Simulation summary

[LDA] wurtzite Al0.67Sc0.33N with Be on 2.08% of the cation sites and O on 2.08% of the anion sites, zero pressure, one Al31Sc16BeN47O SQS: open-circuit LA velocity along c, vL^D = 8.49 km/s
[a collision-limit estimate on ωB97M(2)//PBE0-D3(BJ)] gas-phase reaction SnEt2 → SnEt + Et (remark: not checked against measurements): log10 of an upper bound on the high-pressure rate constant in s⁻¹ at 200 °C = -4.3, log10 of an upper bound on the high-pressure rate constant in s⁻¹ at 300 °C = -0.1, log10 of an upper bound on the high-pressure rate constant in s⁻¹ at 400 °C = 2.8
[optB88-vdW//rev-vdW-DF2] RhO(cod) adsorbed on Rh(211), cod: 1,5-cyclooctadiene (remark: the same calculation in rev-vdW-DF2 missed its lab check): reaction energy to form it from solid rhodium and gaseous CH4, H2O and H2 = 6.04 eV
[RPBE at r2SCAN's lattice] 4H-SiC, Sc_Si–C_i, 4H polytype, charge -1, Cs symmetry, local vibrational mode: the 3rd highest of 3, mostly of atoms other than the defect's C, in a phonon gap (remark: its lab check passed, but had no case like this): wave number within the harmonic approximation = 655 cm^-1
[HSE06 on r2SCAN+rVV10 geometries] Cd-doped zinc-blende ZnO (4.17% of cations replaced), zero pressure, one Zn46Cd2O48 SQS (remark: not checked against measurements): VBM relative to wurtzite, aligned at the anions = 0.01 eV, conduction band minimum relative to that of the wurtzite phase, anion-aligned = -0.11 eV
[transition-state theory on ωB97M-V//r2SCAN+rVV10] a-Si3N4 surface bearing 4.3 NH2 groups and 4.3 NH groups per nm², tricarbonyl(trimethylenemethane)ruthenium adsorbed on a full inhibitor layer of butylamine (bound by BuNH2 → C4H11N*; 1.7 per nm²), 1.16 nm² supercell, gas pressure 10 Pa (remark: not checked against measurements; one patch of a glass that a learned potential made; the reference layer relaxed to a lower form; the slab has a lower form; with estimated vibrations): log10 of the equilibrium fractional coverage by the intact molecule at 250 °C, ignoring reactions = -6.1
[HSE06 + Boltzmann transport with a constant mean free path] CsCl-type LuPd (space group No. 221), crystal structure from r2SCAN (remark: the same calculation in r2SCAN missed its lab check): apparent carrier concentration from the magnitude of the mean Hall coefficient at 295 K = 8.43 ×10²² cm⁻³, Hall mobility per nanometre of carrier mean free path (T = 295 K) = 0.881 cm²/(V s)
[HSE06] β-Ga2O3 (space group No. 12), N_O–V_Ga, charge +3, spin 1/2, on the Ga site with 4 O at a mean 1.84 Å and the O site with 3 Ga at a mean 1.91 Å, about Cs symmetry, nucleus: Ga with 5 O at 1.89 to 2.03 Å, 3.27 Å from the atom with the most spin, mean of 2 alike (remark: the isotropic part lacks core polarization): smallest-magnitude principal value of the ⁶⁹Ga hyperfine tensor = 4.67 MHz, middle principal value of A(⁶⁹Ga) by magnitude = 4.83 MHz, principal value of A(⁶⁹Ga) with the greatest magnitude = 8.73 MHz